bare α-Al2O3(1-102), ordered monolayer of the thiol C6H6S (R-SH → RS* + H*, R = phenyl, H* on a surface anion), 4.11 molecules per nm², 2 per cell by rev-vdW-DF2 → mean number of bonds to the surface 1 per molecule, mean bond length from the molecule's S to the surface's Al 2.33 Å
clean RuO2(110), ordered monolayer of C6H6O (R-OH → RO* + H*, R = phenyl, H* on a surface anion), grafting density 3.4 molecules/nm², 2 per simulation cell by rev-vdW-DF2 (remark: r2SCAN+rVV10's magnetism here may be an artefact; without spin, though the layer may be magnetic) → mean number of bonds to the surface 1.5 per molecule, mean bond length from the molecule's O to the surface's Ru 2.03 Å, bond length from the molecule's C to the surface's Ru 2.57 Å
pristine (101) face of TiO2 in the anatase structure, ordered monolayer of C6H6O (R-OH → RO* + H*, R = phenyl, H* on a surface anion), grafting density 5.17 molecules/nm², 2 per simulation cell by rev-vdW-DF2 → mean number of bonds to the surface 1 per molecule, mean bond length from the molecule's O to the surface's Ti 1.85 Å
bare Ag(111), ordered monolayer of the carboxylic acid C13H10O2 (R-COOH → RCOO* + ½ H2, R = biphenyl-4-yl), 3.97 molecules per nm², 2 per cell by rev-vdW-DF2 → mean number of bonds to the surface 2.5 per molecule, mean bond length from the molecule's O to the surface's Ag 2.31 Å
bare W(110) substrate, ordered monolayer of the carboxylic acid C8H8O2 (R-COOH → RCOO* + ½ H2, R = benzyl), grafting density 4.72 molecules/nm², 2 per simulation cell by rev-vdW-DF2 (remark: a carboxylate has bent over, and binds through its carbon too) → mean number of bonds to the surface 4 per molecule, mean bond length from the molecule's O to the surface's W 2.16 Å, mean bond length from the molecule's C to the surface's W 2.46 Å
hydroxylated rutile SnO2(110), with 4.7 terminal OH and 4.7 bridging OH per nm², ordered monolayer of the silanetriol C6H8O3Si (O-H* + R-Si(OH)3 → O-Si(OH)2R* + H2O, R = phenyl), grafting density 3.11 molecules/nm², 2 per simulation cell by rev-vdW-DF2 (remark: sensitive to the slab's thickness; the silanes aren't cross-linked; includes a rearrangement of the surface) → mean number of bonds to the surface 1 per molecule, mean bond length from the molecule's Si to the surface's O 1.68 Å
bare Al(111) substrate, ordered monolayer of the thiol C2H6S (R-SH → RS* + ½ H2, R = ethyl), grafting density 4.84 molecules/nm², 1 per simulation cell by rev-vdW-DF2 → mean number of bonds to the surface 2 per molecule, mean bond length from the molecule's S to the surface's Al 2.45 Å
bare AlN(10-10), ordered monolayer of the thiol C6H6S (R-SH → RS* + H*, R = phenyl, H* on a surface anion), 2.59 molecules per nm², 2 per cell by rev-vdW-DF2 → mean number of bonds to the surface 1.5 per molecule, bond length from the molecule's C to the surface's Al 2.28 Å, mean bond length from the molecule's S to the surface's Al 2.33 Å